DFT results

Calculations on a single Sc_Ru defect on a site 0.8 Å under the stepped (10-15) surface of Ru with rev-vdW-DF2 yield a z(Sc) − z(top atoms of clean surface) of -0.25 Å, an off-center displacement of Sc of 0.55 Å, a distance between Sc and the closest Ru atom of 2.73 Å, a Bader effective charge of Sc of 1.39 e and a maximum atomic displacement d_max in the host of 0.07 Å.